Computed values

Ag3Pt [P-6m2]
functional: EAM (force field)
shear modulus (Hill average): 42.84 GPa
Young's modulus (Hill average): 116.2 GPa
elastic constant C11: 222.0 GPa
elastic constant C12: 124.8 GPa
elastic constant C13: 80.60 GPa
elastic constant C33: 205.6 GPa

Ti4InSiC2 [P-6m2]
functional: SevenNet-0 (machine-learned potential)
shear modulus (Hill average): 63.25 GPa
Young's modulus (Hill average): 166.0 GPa
elastic constant C11: 230.6 GPa
elastic constant C12: 108.5 GPa
elastic constant C13: 105.8 GPa
elastic constant C33: 223.5 GPa

MgRuGa2 [P21/c]
functional: PET-OMat-S (machine-learned potential)
shear modulus (Hill average): 37.98 GPa
Young's modulus (Hill average): 100.2 GPa
Poisson's ratio (Hill average): 0.320
longitudinal speed of sound in a polycrystal: 4.687 km/s
transverse speed of sound in a polycrystal: 2.413 km/s
elastic Debye temperature: 313.8 K

Ag3Co5 [Imm2]
functional: EAM (force field)
shear modulus (Hill average): 45.24 GPa
Young's modulus (Hill average): 123.7 GPa
Poisson's ratio (Hill average): 0.367
longitudinal speed of sound in a polycrystal: 4.769 km/s
transverse speed of sound in a polycrystal: 2.187 km/s
elastic Debye temperature: 307.6 K

Rh5Si2Ge [Pbam]
functional: MACE-MPA-0 (machine-learned potential)
shear modulus (Hill average): 81.34 GPa
Young's modulus (Hill average): 216.1 GPa
highest zone-centre vibration of the computed cell: 350.2 cm⁻¹
energy of mixing from Rh5Si3 and Rh5Ge3 in the Pbam structure: 18.86 meV/atom
Poisson's ratio (Hill average): 0.329
longitudinal speed of sound in a polycrystal: 5.746 km/s

V10Ge7 [P-31m]
functional: MACE-MPA-0 (machine-learned potential)
shear modulus (Hill average): 76.61 GPa
Young's modulus (Hill average): 197.1 GPa
elastic constant C11: 273.7 GPa
elastic constant C12: 117.4 GPa
elastic constant C13: 83.33 GPa
elastic constant C33: 270.8 GPa

LaTiNi2Ge2 [P-3m1]
functional: SevenNet-l3i5 (machine-learned potential)
shear modulus (Hill average): 35.05 GPa
Young's modulus (Hill average): 95.48 GPa
elastic constant C11: 178.9 GPa
elastic constant C12: 92.41 GPa
elastic constant C13: 84.55 GPa
elastic constant C33: 160.6 GPa

lithium hexafluorotitanate [P-31m]
functional: SevenNet-0 (machine-learned potential)
shear modulus (Hill average): 31.42 GPa
Young's modulus (Hill average): 79.36 GPa
elastic constant C11: 92.69 GPa
elastic constant C12: 31.54 GPa
elastic constant C13: 36.14 GPa
elastic constant C33: 111.6 GPa